[r2SCAN] orthorhombic Ca2GaAlO5 in Ima2: ⟨V_Bader⟩(Ca) = 11.1 Å3, ⟨V_Bader⟩(Ga) = 9.2 Å3, ⟨V_Bader⟩(Al) = 3.2 Å3, ⟨V_Bader⟩(O) = 13.8 Å3
[r2SCAN] cubic SrAg3Ti4O12 in Im-3: spacing between the uppermost valence band and the next one of like spin = 0.00 eV
[r2SCAN+U] cubic Ba2FeInO6 in Fm-3m: real part of the relative permittivity at 633 nm = 0.99, ε2 at 633 nm = 2.5
[r2SCAN] orthorhombic Ca2PdCuAl4 in Amm2: shortest Cu–Al bond length = 2.49 Å, shortest Pd–Al bond length = 2.55 Å, shortest Ca–Pd bond length = 2.89 Å, shortest Ca–Cu bond length = 2.90 Å
[r2SCAN] C34H26 in P-1: r2SCAN band gap before spin-orbit correction = 1.87 eV
[r2SCAN] monoclinic Pd3Au4Zn2 in C2/m: partial DOS of Pd 4d states at EF per eV and Pd atom = 0.29, partial DOS of Au 5d states at EF per eV and Au atom = 0.093, partial DOS of Zn 3d states at EF per eV and Zn atom = 0.005
[r2SCAN+U+rVV10] trigonal BaAgMnCl6 in P-31c: magnetization M = 0.44 μB per atom
[r2SCAN] tetragonal BaCu2Ge2 in P4/nmm: electric field gradient Vzz at Ba = 2.06 ×10²¹ V/m², quadrupole asymmetry parameter for barium = 0.00, magnitude of e²qQ/h at the Ba site = 11.7 MHz, frequency of the uppermost Ba NQR line = 5.86 MHz
[r2SCAN] LaRu2Ga3 in Cmcm: unscreened Drude plasma energy = 3.44 eV, smallest principal value of unscreened ħω_p = 3.05 eV, ħω of the lowest plasmon = 15.20 eV, −Re(ε)/Im(ε) at a wavelength of 633 nm = 0.36, fraction of incident sunlight absorbed by an opaque specimen = 41 %, light transmittance τv of a 10 nm layer = 34 %
[r2SCAN] La2Pt8Ge in Amm2 (remark: metallic, and in good metals electrons carry most of the heat): B/G = 2.96, vl = 4.05 km/s, shear-wave speed cs = 1.96 km/s, average sound speed v_avg = 2.20 km/s, Debye temp. = 245 K, κ_min = 0.62 W m⁻¹ K⁻¹
[r2SCAN+rVV10] tetragonal Li2CdI4 in I-4: average electron effective mass = 0.44 m_e
[r2SCAN] tetragonal MgPd2Ga4 in P4_2/mnm: partial DOS of Pd 4d states at EF per eV and Pd atom = 0.16, partial DOS of Ga 4s states at EF per eV and Ga atom = 0.12, partial DOS of Ga 4p states at EF per eV and Ga atom = 0.28